Mn4GaGe3 in R3, no. 146 / DFT-r2SCAN / per-atom electron population of the occupied Ge(4s) states 1.5 / centre of gravity of the occupied Ge 4s states with respect to the Fermi energy -8.95 eV / per-atom electron population of the occupied Ge(4p) states 3.0 / centre of gravity of the occupied Ge 4p states with respect to the Fermi energy -3.96 eV
Rb3KMg2H8 in P-3m1 / DFT-r2SCAN / K-site Vzz -1.22 ×10²¹ V/m² / EFG asymmetry parameter η at the K site 0.00 / modulus of the potassium nuclear quadrupole coupling e²Qq/h 1.77 MHz / maximum potassium nuclear quadrupole resonance (NQR) frequency 0.887 MHz / Mg-site Vzz -1.28 ×10²¹ V/m² / EFG asymmetry parameter η at the Mg site 0.00
Ti4Ni15Al in P4/mmm, no. 123 / DFT-r2SCAN / mean atomic volume 11 Å^3/atom
SrAg12 in I4/mmm, no. 139 / DFT-r2SCAN / ρλ product along the least favorable axis 14.1 ×10⁻¹⁶ Ω m²
SrZnOTe in Cmc2_1, no. 36 / DFT-r2SCAN / Te-site Vzz -16.8 ×10²¹ V/m² / EFG asymmetry parameter η at the Te site 0.28
KAg5Cl8 in P-1, no. 2 / DFT-HSE06 / size of the largest magnetic moment inside any silver atomic sphere 0.31 Bohr magnetons / size of the largest magnetic moment inside any chlorine atomic sphere 0.13 Bohr magnetons
NaCa2BiCl8 in P2/m, no. 10 / r2SCAN+rVV10 / modulus of the calcium nuclear quadrupole coupling e²Qq/h 0.832 MHz / maximum calcium nuclear quadrupole resonance (NQR) frequency 0.177 MHz / Bi-site Vzz 14.2 ×10²¹ V/m² / EFG asymmetry parameter η at the Bi site 0.15 / modulus of the bismuth nuclear quadrupole coupling e²Qq/h 145 MHz / maximum bismuth nuclear quadrupole resonance (NQR) frequency 24.1 MHz
C9H19B10N in P-1 / r2SCAN+rVV10 / per-atom electron population of the occupied C(2p) states 2.8 / centroid of the occupied C 2p PDOS (E_VBM = 0) -4.49 eV / per-atom electron population of the occupied H(1s) states 0.8 / centroid of the occupied H 1s PDOS (E_VBM = 0) -4.08 eV / per-atom electron population of the occupied B(2p) states 2.2 / centroid of the occupied B 2p PDOS (E_VBM = 0) -3.53 eV
TaF5 in Pnma, no. 62 / r2SCAN+rVV10 / first-neighbor distance r(Ta–F) 1.82 Å
Mg2NiIn8 in P4/mmm, no. 123 / DFT-r2SCAN / mean atomic volume 23 Å^3/atom
Na3Li3Cr2F12 garnet / r2SCAN+U shifted to the HSE06 gap / photon energy hν at the 10 per micron onset of direct absorption 8.66 eV / direct contribution to the absorption coefficient at 589 nm 0.00 per μm / ideal solar cell efficiency η (thickness L = 0.5 μm, direct absorption) 0.0 %
UNi4Al in F-43m, no. 216 / DFT-r2SCAN / ħω_p (intraband, unscreened) 2.82 eV / lowest plasmon excitation energy 16.02 eV / solar absorptance of an opaque sample 42 % / T_vis of a 10 nm film 19 % / mean imaginary part of the interband dielectric function from 800 to 2500 nm 42
V2SiTe4 in P21/c / r2SCAN+rVV10 / per-atom electron population of the occupied V(3d) states 4.0 / centroid of the occupied V 3d PDOS (E_VBM = 0) -1.61 eV / per-atom electron population of the occupied Si(3p) states 2.8 / per-atom electron population of the occupied Te(5s) states 1.8 / centroid of the occupied Te 5s PDOS (E_VBM = 0) -11.19 eV / per-atom electron population of the occupied Te(5p) states 4.2
Cs2Al2O(PO4)2 in P-1, no. 2 / DFT-r2SCAN / slope of Eg versus pressure 144 meV/GPa / calculated volume deformation potential of the band gap aV -4.29 eV / calculated change in the smallest direct energy gap per unit volumetric strain -4.24 eV / inverse volume compressibility 29.8 GPa
C10H2I2O2S2 in P2_1/c, no. 14 / DFT-HSE06 / calculated minimum direct band gap 1.65 eV / calculated band gap with SOC 1.61 eV / calculated minimum vertical band gap in the presence of SOC 1.61 eV
Nb2NiIr5 in Amm2 / DFT-r2SCAN / per-atom electron population of the occupied Nb(4d) states 4.2 / centre of gravity of the occupied Nb 4d states with respect to the Fermi energy -3.44 eV / per-atom electron population of the occupied Ni(3d) states 8.8 / centre of gravity of the occupied Ni 3d states with respect to the Fermi energy -2.10 eV / per-atom electron population of the occupied Ir(5d) states 7.9 / centre of gravity of the occupied Ir 5d states with respect to the Fermi energy -3.62 eV
Tl3ScPu2S6 in C2/m, no. 12 / r2SCAN+rVV10 / largest magnetic moment from the spin density integrated over an atomic sphere 4.70 Bohr magnetons
NaInSe2 in R-3m, no. 166 / DFT-r2SCAN / slope of Eg versus pressure 3.9 meV/GPa / calculated volume deformation potential of the band gap aV -0.16 eV / calculated change in the smallest direct energy gap per unit volumetric strain -0.69 eV / inverse volume compressibility 42.5 GPa
Bi2SeS2 in Immm, no. 71 / r2SCAN+rVV10 / m*_DOS (electrons) 0.70 m_0 / conduction band effective density of states Nc at 300 K 1.5e+19 cm⁻³ / gap to the next-higher conduction band 0.35 eV / effective mass (holes) 0.30 m_0 / density of states effective mass of holes 0.92 m_0 / hole effective density of states (Nv) at 300 K 2.2e+19 cm⁻³
PdAu3In in Cmcm, no. 63 / DFT-r2SCAN / per-atom electron population of the occupied Pd(4d) states 9.4 / centre of gravity of the occupied Pd 4d states with respect to the Fermi energy -2.70 eV / per-atom electron population of the occupied Au(5d) states 9.7 / centre of gravity of the occupied Au 5d states with respect to the Fermi energy -4.54 eV / per-atom electron population of the occupied In(5s) states 1.2 / centre of gravity of the occupied In 5s states with respect to the Fermi energy -6.24 eV
MnFeBr6 in C2/c, no. 15 / r2SCAN+U+rVV10 / net magnetic moment μ 0.0 μB/atom
Tl3Y2CrS6 in C2/m, no. 12 / DFT-r2SCAN / abs(m_spin) on Cr (SOC) 2.84 Bohr magnetons
Hf4Ni3Pd in Pmm2, no. 25 / DFT-r2SCAN / DOS at the Fermi level (SOC included) 0.61 per eV per atom
2H-TaS2 in P63/mmc / DFT-r2SCAN / average tantalum spin moment with its induced spin polarisation included 1.09 Bohr magnetons
Nb2FeB2 in P4/mbm, no. 127 / DFT-r2SCAN / calculated bandgap energy 0.0 eV
AgInF6 in R-3, no. 148 / DFT-r2SCAN / m*_DOS (electrons) 19 m_0 / conduction band effective density of states Nc at 300 K 2e+21 cm⁻³ / energy offset of the next same-spin conduction band 0.06 eV / effective mass (holes) 21 m_0 / density of states effective mass of holes 22 m_0 / hole effective density of states (Nv) at 300 K 2.7e+21 cm⁻³
Ba2RhPt3Ga4 in P-4m2, no. 115 / DFT-r2SCAN / ε2^inter(0.5 eV) 80 / ε2^inter(0.75 eV) 61 / ε2^inter(1 eV) 44 / ε2^inter(1.25 eV) 32 / ε2^inter(1.5 eV) 22 / ε2^inter(2 eV) 14
CsRbY2S4 in P-6m2, no. 187 / r2SCAN+rVV10 / modulus of the rubidium nuclear quadrupole coupling e²Qq/h 23.3 MHz / maximum rubidium nuclear quadrupole resonance (NQR) frequency 11.7 MHz / Y-site Vzz 2.24 ×10²¹ V/m² / EFG asymmetry parameter η at the Y site 0.00
Y6Rh5Ga in Immm / DFT-r2SCAN / 44 component of the elastic stiffness tensor in Voigt notation 36.8 GPa / 55 component of the elastic stiffness tensor in Voigt notation 37.7 GPa / 66 component of the elastic stiffness tensor in Voigt notation 37.8 GPa
Co3Ir in P6_3/mmc, no. 194 / DFT-r2SCAN / ρλ product along the least favorable axis 10.4 ×10⁻¹⁶ Ω m² / current spin polarization 29 %
Rb2ZrTeS2 in Cmcm, no. 63 / r2SCAN+rVV10 / mh* (∥ b) 0.48 m_0 / effective mass of holes in the c direction 1.0 m_0 / hole effective mass along the a axis 8.9 m_0
SrCaMgBr6 in P-31c, no. 163 / r2SCAN+rVV10 shifted to the HSE06 gap / photon energy hν at the 1 per micron onset of direct absorption 5.70 eV / calculated offset of the absorption onset above the band gap 0.15 eV / photon energy hν at the 10 per micron onset of direct absorption 6.20 eV / direct contribution to the absorption coefficient at 589 nm 0.00 per μm / ideal solar cell efficiency η (thickness L = 0.5 μm, direct absorption) 0.0 %